Calculated properties

When the mean line of the regular As atoms inside the GaAs in a stack of Al2O3 on GaAs(001) (As-term.) is calculated with r2SCAN ΔSCF on HSE06 geometries (remark: one small model of the interface), the ΔEB(As 3d) relative to AsH3(g) (solid from E_VBM of GaAs, gas from E_vac) is -8.28 eV.
When the mean line of the regular As atoms inside the In0.5Ga0.5As in a stack of coherently strained In0.5Al0.5As on In0.5Ga0.5As(001) is calculated with PBEsol ΔSCF on HSE06 geometries (remark: one small model of the interface; the alloy is an ordered stand-in), the ΔEB(As 3d) relative to AsH3(g) (solid from E_VBM of In0.5Ga0.5As, gas from E_vac) is -8.05 eV.